First-principles data

Formula; Space group; Functional; Maximum phonon energy [meV]
orthorhombic Lu3BC3; Cmcm; r2SCAN; 180